{"compound": "Y6AsTe3S2", "space_group": "#12", "method": "r2SCAN+rVV10", "CIE 1976 lightness": 65, "colour parameter a*": 4, "b* coordinate in CIELAB colour space": 16, "chroma C*": 17}
{"compound": "Mg2Pt5ZnB2", "space_group": "P4/mbm", "method": "r2SCAN", "CIE 1976 lightness": 79, "colour parameter a*": 0.00, "b* coordinate in CIELAB colour space": 2, "chroma C*": 2}